Crystal	Symmetry	Theory	Remark	Formation energy [eV/atom]
Al2S2Se	Imm2	BEEF-vdW	-	-1.04
LiIn3	I4/mmm	OFR2	-	-0.18
orthorhombic SrCaRu₂P₂	Imma, No. 74	GAM	-	-0.64
tetragonal Mg₂CuGaSe₄	I4̄2m, No. 121	LDA	-	-0.81
Hf3ZrS5Te3	P3m1	HSE06+D3(BJ)	doubtful: it includes the strain energy of another functional's geometry	-1.50
orthorhombic K₂InLiTeSe	I2₁2₁2₁, No. 24	LDA	-	-0.86
In3GaSe2S2	Cm	rVV10	-	-0.53
In2Ga2S5Se	C2	LDA	-	-0.63
tetragonal Li₄GaBr₅	I4/m, No. 87	r2SCAN	-	-1.54
AgCu2Sn	I-4m2	r2SCAN	-	0.13
rhombohedral ScSb₃SeTe₅	R3m, No. 160	optB88-vdW	doubtful: it includes the strain energy of another functional's geometry	-0.44
trigonal Hf₂SnSe₄Te₂	P3m1, No. 156	r2SCAN+D3(BJ)	-	-1.01